optB88-vdW//rev-vdW-DF2 run on decomposition of surface-bound NH3 to surface-bound NH2 and H on Mo(110) with 1.1 coadsorbed C6H6 per nm², slab area 1.75 × 10⁻¹⁴ cm² per cell (remark: the same calculation in rev-vdW-DF2 missed its lab check on clean surfaces' barriers) finished: transition-state energy relative to the adsorbed reactant = 0.83 eV, E_a of the reverse step, with the products adsorbed apart as the reference = 1.69 eV
r2SCAN meta-GGA run on AlIr [Pm-3m], self-supporting film (orientation (100), thickness 1.95 nm), 13 atomic layers, Al-terminated on both sides, T = 300 K, transport along [010] (remark: not checked against measurements; the relaxation wasn't fully converged; magnetic here, unlike the bulk, perhaps spuriously) finished: ballistic conductance per unit width = 8.58 G₀/nm, Sharvin conductance per unit area = 0.342 ×10¹⁵ S/m², specific ballistic conductance (G/A) divided by its bulk value = 1.06, electrical conductivity normalized to the bulk value for the same constant relaxation time = 0.996, percentage of ballistic conductance carried by majority-spin electrons = 68 %
r2SCAN+rVV10//rev-vdW-DF2 run on CH3CHC(O)CHCCHCHCH* + O* -> CH3CHC(O)CHCCHCHC* + OH* on Ru (0001) (remark: not checked against measurements) finished: ΔE_rxn (species adsorbed separately) = 0.42 eV
r2SCAN+rVV10 run on initially bare Al(100), after adsorbing 12.6 H per nm², reaction H(g) → H(surface), 1.27 nm² cell (remark: this method missed its lab check) finished: coverage-averaged reaction energy, 0 → this coverage = -2.39 eV
rev-vdW-DF2 run on chd adsorbed on Si-terminated TiSi(210) (axes b < c < a), chd: 1,3-cyclohexadiene (remark: this method missed its lab check) finished: ΔE_ads (negative for stable adsorption) = -1.23 eV, formation energy relative to CH4(g) and H2(g) = 5.33 eV
rev-vdW-DF2 on r2SCAN+rVV10 geometries run on bond-switching model of amorphous SiO2 at normal density, one CO2 molecule, diffusion bottleneck in a single cell, Si7O7 ring, centred 2.5 Å from the closest atom of the pristine glass, closest O···O contact 2.49 Å (remark: not checked against measurements; the glass is a bond-switching model) finished: permeation barrier (highest point on the lowest-barrier path through the glass, relative to the free gas) = 0.62 eV, bottleneck energy of the easiest diffusion path through the glass, relative to the most stable site = 1.05 eV
r2SCAN+rVV10 run on a-InGaZnO4 with OH coverage of 6.9 nm⁻², Cl atom (bonded to Al, and to Zn of the surface; accepting an H bond from O) of intact adsorbed AlMe2Cl, adsorbate coverage of 0.86 per nm² (remark: one small patch, and a learned potential made the glass; the surface is metastable, as it has a lower form; a bond of the surface opens) finished: bond distance R(Cl–Al) = 2.30 Å, d(Cl–Zn_surf) = 2.42 Å, H···A hydrogen-bond length (accepted from O) = 2.38 Å, height h above the top non-H atom of the adsorbate-free slab = 0.8 Å
r2SCAN+rVV10 run on restructured, hydroxylated h-La2O3(0001) surface bearing OH, after OH-to-Cl exchange at 7.5 sites per nm², reaction OH(surface) + 1/2 Cl2(g) → Cl(surface) + 1/2 O2(g) + 1/2 H2(g), periodic surface cell, 1.20 nm² in area (remark: not checked against measurements; a rebuilt layer, which a real surface needn't reach) finished: coverage-averaged reaction energy, 0 → this coverage = 0.76 eV
HSE06 on r2SCAN geometries run on Ga2O3 in the amorphous state, O atom (neighbours Ga at 1.85 Å (which has 4 O), Ga at 1.96 Å (4 O), Ga at 2.07 Å (5 O); 2.6 Å from the defect) at an O vacancy (charge +1; the missing O was bonded to 3 Ga; nearest metals Ga at 1.7 Å, Ga at 2.3 Å, Ga at 3.1 Å, Ga at 3.3 Å and Ga at 3.6 Å) (remark: not checked against measurements; a learned potential made the glass; this form is never the stable one in HSE06) finished: A_iso(¹⁷O) = -55.8 MHz, principal ¹⁷O hyperfine coupling constant of smallest magnitude = -47.0 MHz, intermediate-magnitude ¹⁷O A-tensor principal component = -47.7 MHz, ¹⁷O hyperfine principal value (largest in magnitude) = -72.5 MHz
ωB97M-V//ωB97X-D3(BJ) run on gas-phase reaction SnF3Cl⁻ → SnF3 + Cl⁻ (remark: not checked against measurements) finished: energy of dissociation at 0 K = 2.48 eV
ωB97M-V//ωB97X-D3(BJ) run on the product complex of the gas-phase silylation Rh(EtCp)(CO)2 + SiH4 → Rh(SiH3)(CO)2 + EtCpH, singlet; EtCpH: 1-ethylcyclopentadiene (remark: not checked against measurements) finished: enthalpy change from the free reactants at 298 K = 23.3 kJ/mol
transition-state theory on optB88-vdW//r2SCAN+rVV10 run on Si(100)-(2×1):H with one H per dimer atom, reaction Si-H* + GeCl4 → Si-Cl* + GeHCl3, at a gas pressure of 10 Pa, in a 1.18 nm² simulation cell (remark: r2SCAN+rVV10 missed its lab check on sticking probabilities) finished: Arrhenius activation energy E_a with the adsorbed state as initial state, T = 250 °C = 1.20 eV, base-10 logarithm of the unimolecular rate constant from the adsorbed state in s⁻¹ at 250 °C = 0.9, log10 of the back-reaction rate constant in s⁻¹ at 250 °C = -2.5, log10 of the probability of reaction per gas-surface collision at 250 °C = -11.6
r2SCAN meta-GGA run on WC [P-6m2], Na migration by the interstitial mechanism finished: net atomic charge of Na from Bader analysis, lowest-energy state = 0.65 e, μ(Na) in the lowest-energy state = 0.0 μ_B, ground-state relaxation volume = 13.6 Å^3, closest Na-C contact in the lowest-energy structure = 1.90 Å, closest Na-W contact in the lowest-energy structure = 2.32 Å
r2SCAN meta-GGA run on amorphous In-Ga-Zn-O (In:Ga:Zn = 5:1:6), O atom (bonded to 2 In and 1 Ga; 2.59 Å from the defect) at interstitial H (charge -1; as H on metal; nearest metals Ga at 1.6 Å, Ga at 2.4 Å, Zn at 2.4 Å, Zn at 2.9 Å and In at 3.2 Å) (remark: such values missed their lab check; a learned potential made the glass; usually not the lowest form at this charge) finished: ¹⁷O quadrupolar coupling constant C_Q = 5.14 MHz, electric field gradient asymmetry parameter = 0.60
PBEsol ΔSCF on r2SCAN+rVV10 geometries run on uncovered (111) face of rhodium, surface Rh atom (bonded to 9 Rh, and to N and Hf of the adsorbate; 0.2 Å above the adsorbate-free surface's top heavy atom; one of 3 alike) beside intact adsorbed Hf(NMe2)4, adsorbate coverage of 1.01 per nm² (remark: its lab check passed, but had no case like this) finished: Rh 3d5/2 core-level binding energy relative to E_F (calibrated against one experimental peak) = 307.14 eV, XPS chemical shift of Rh 3d5/2 from the substrate component = -0.08 eV
optB88-vdW//rev-vdW-DF2 run on cyclo[CH2CH2CH2CH2CH2CH2CH2CH]* on Si-terminated PtSi(011) (lattice axes b < a < c) (remark: the same calculation in rev-vdW-DF2 missed its lab check) finished: formation energy relative to CH4(g) and H2(g) = 4.44 eV
harmonic transition-state theory on r2SCAN+rVV10//rev-vdW-DF2 run on the reaction Al(N(CH3)2)2(Me-amd)* → Al(N(CH3)2)2* + Me-amd* on Al-terminated RuAl(100), Me-amd: N,N'-dimethylacetamidinate (remark: the same calculation in rev-vdW-DF2 missed its lab check on barriers; the saddle is mainly another motion than the bond's breaking) finished: log10 k_fwd (s⁻¹) at 200 °C = 4.7, log10 k_fwd (s⁻¹) at 300 °C = 6.3, log10 k_fwd (s⁻¹) at 400 °C = 7.5, base-10 logarithm of the per-site reverse rate constant in s⁻¹ at 300 °C and unit coverages = 3.4, log10 of the probability of reaction per surface impingement from the gas at 300 °C = 0.0
r2SCAN+rVV10//rev-vdW-DF2 run on the reaction IrCl(CO)3* + H* → Ir(CO)3* + HCl* on Ir(111) (remark: the same calculation in rev-vdW-DF2 missed its lab check) finished: barrier height from the separately adsorbed reactants = 1.29 eV
HSE06 ΔSCF run on coherently strained Al0.25Ga0.75N on GaN(0001), Al atom (bonded to 1 H at 1.77 Å and 4 N at 1.92 to 2.00 Å; bonded to the added H; 4.2 Å into the Al0.25Ga0.75N from the interface at the Ga face (0001) of GaN) at interstitial H (charge -1; 4.8 Å into the Al0.25Ga0.75N from the interface at the Ga face (0001) of GaN) in a stack (remark: atoms' shifts narrowly missed their lab check; one small model of the interface; the alloy is an ordered stand-in; the frozen core made Al's shifts 12% off in test molecules) finished: defect-induced shift in the Al 2p binding energy of the same atom = -0.63 eV
r2SCAN+rVV10 run on amorphous Si3N4 with surface densities of 4.3 NH2 and 4.3 NH per nm², reaction C3H4F3S* → C3H3F3 + S* + H* at a full inhibitor layer of CF3C2H4SH (bound by CF3C2H4SH + NH2* → C3H4SF3* + NH3; 3.4 per nm²), 1.16 nm² of surface per supercell (remark: its edge-sharing tetrahedra may be unusually reactive; one patch of a glass that a learned potential made; the slab has a lower form) finished: d(H–N) of the new bond in the product = 1.02 Å
r2SCAN+rVV10 run on uncovered (111) face of copper, Cl atom (bonded to Mo) of intact adsorbed MoCl5, adsorbate coverage of 1.14 per nm² finished: bond distance R(Cl–Mo) = 2.30 Å, height h above the top non-H atom of the adsorbate-free slab = 4.6 Å
HSE06 (partly with r2SCAN force constants) + T-matrix and Boltzmann transport run on 4H-SiC [P63mc], Ga on Si's site, 4H polytype, hexagonal (h) Si site, charge -1, no free-carrier scattering, 1e20 defects/cm³ (remark: the same calculation in r2SCAN missed its lab check on dopants that give free carriers; the defect's scattering is probably a little low; from a small supercell, whose images affect the defect strongly) finished: κ_L (⊥ c, 300 K) = 236 W/m-K, phonon thermal conductivity parallel to the c-axis at T = 300 K = 207 W/m-K
LAK on r2SCAN geometries run on In2O3 in the amorphous state, In atom (bonded to 5 O at 2.04 to 2.39 Å), undefected host, quenched structure no. 4 (remark: such values missed their lab check, which had only other elements; a learned potential made the glass) finished: ¹¹⁵In NQCC (C_Q) = -302 MHz
transition-state theory with Eckart tunneling on ωB97M-V//ωB97X-D3(BJ) run on gas-phase reaction Si(OCH3)3(CH2CH2CH3) + SiH3OH → Si(OCH3)2(OSiH3)(CH2CH2CH3) + CH3OH, second reactant: a molecular model of a lone silanol, in its smallest model; surface modeled: silica (remark: not checked against measurements) finished: common logarithm of the limiting high-pressure reaction probability per collision at 100 °C = -17.3, common logarithm of the limiting high-pressure reaction probability per collision at 200 °C = -15.1, common logarithm of the limiting high-pressure reaction probability per collision at 300 °C = -13.6, common logarithm of the limiting high-pressure reaction probability per collision at 400 °C = -12.6
r2SCAN+rVV10 run on one K atom on a substrate-free 1T-ZrS2 single layer with an isolated S vacancy in the upper atomic plane of S, at the minimum-energy position finished: height relative to the layer mid-plane (negative below) = 3.78 Å, Bader charge on the K atom = 0.90 e, r_min(K–S) = 3.10 Å, r_min(K–Zr) = 3.85 Å
rev-vdW-DF2 run on adsorbed SiCl3N(CH3)2 on Si-terminated C54-TiSi2(111) (remark: this method missed its lab check) finished: ΔE_ads (negative for stable adsorption) = -0.67 eV, formation energy with gas-phase CH4, NH3, SiH4, HCl and H2 molecules as reference = -1.75 eV
scalar-relativistic r2SCAN run on neutral Ni atom interacting with a neutral Pd atom in vacuum, lowest state identified, negative values mean the palladium end is negative finished: dipole at 0.7 Å internuclear separation = 2.77 D, dipole at 0.8 Å internuclear separation = 2.66 D, dipole at 0.9 Å internuclear separation = 2.59 D, dipole at 1 Å internuclear separation = 2.46 D, dipole at 1.1 Å internuclear separation = 1.96 D, dipole at 1.2 Å internuclear separation = 1.68 D
r2SCAN meta-GGA run on amorphous In-Ga-Zn-O (In:Ga:Zn = 4:1:1), H atom (neighbours In at 1.95 Å (which has 5 O), In at 1.96 Å (5 O); nearest O at 2.60 and 2.77 Å) at an O vacancy holding one H (charge +1; as H on metal; the missing O was bonded to 3 In and 1 Ga; nearest metals In at 2.2 Å, In at 2.3 Å, Zn at 2.8 Å, In at 2.8 Å and Ga at 3.3 Å) (remark: such values missed their lab check, which had only other elements; a learned potential made the glass) finished: NQCC C_Q for ²H = 0.033 MHz, electric field gradient asymmetry parameter = 0.80
HSE06 + Boltzmann transport with a constant relaxation time run on Laves phase Bi2Rb, r2SCAN-relaxed structure (remark: the same calculation in r2SCAN missed its lab check on Hall coefficients for a constant mean free path; without dispersion, so weakly bound layers or chains may lie too far apart) finished: ordinary Hall coefficient for ω_cτ ≪ 1 at 295 K (R_H < 0 for electrons) = -0.713 ×10⁻¹⁰ m³/C
r2SCAN+rVV10 run on wurtzite AlN with Zn on 8.33% of the cation sites and O on 8.33% of the anion sites, stress-free, one quasi-random Al44Zn4N44O4 cell, uniform polarization reversal through the layered hexagonal structure finished: saddle-point volume per cation site = 19.73 Å^3, saddle-point c/a ratio = 1.286, calculated band-gap energy (at the transition state) = 3.5 eV
rev-vdW-DF2 run on AlI(ads) → Al(ads) + I(ads) on Al3Ti(110) (Al termination) (remark: this method missed its lab check) finished: transition-state energy relative to the adsorbed reactant = 0.52 eV, transition-state energy relative to the gas-phase reactant = -1.68 eV
CCSD(T)//ωB97X-D3(BJ) run on gas-phase DEA channel IrF3(NH2) + e⁻ → IrF3 + NH2⁻ (remark: not checked against measurements) finished: 0 K thermochemical threshold energy = 2.38 eV